r²SCAN predicts that the VZn₃/AlSb (001) interface has an interfacial energy per unit area (γ_int) of 0.87 J m-2.
r²SCAN gives HfN on AlGaN2(000-1) an interfacial energy per unit area (γ_int) of 0.15 J m-2.
r²SCAN predicts that the Zr₂Pd/Ge (001) interface has an interfacial energy per unit area (γ_int) of -0.94 J m-2.
r²SCAN gives the BeAu/Si (001) interface an interfacial energy per unit area (γ_int) of 0.81 J m-2.
r²SCAN gives the CaPb₃/Si (111) interface an interfacial energy per unit area (γ_int) of 0.43 J m-2.
r²SCAN predicts that the Ti₅Si₃/Si (001) interface, with Hf segregated at the interface has an interfacial energy per unit area (γ_int) of 0.61 J m-2.
r²SCAN gives the LaZn₄/β-Ga₂O₃ (001) interface an interfacial energy per unit area (γ_int) of -1.98 J m-2.
r²SCAN gives the VIr₃/InGaAs₂ (110) interface an interfacial energy per unit area (γ_int) of 1.23 J m-2.
r²SCAN gives the HfRu/InGaP₂ (110) interface an interfacial energy per unit area (γ_int) of 0.85 J m-2.
r²SCAN gives Ta5Si3 on Si(001), with segregated Pt an interfacial energy per unit area (γ_int) of 1.13 J m-2.
r²SCAN predicts that the Zr₃Cu₄Si₂/AlGaN₂ (0001) interface has an interfacial energy per unit area (γ_int) of -0.50 J m-2.
r²SCAN gives the WGe₂/SiGe (110) interface an interfacial energy per unit area (γ_int) of 1.06 J m-2.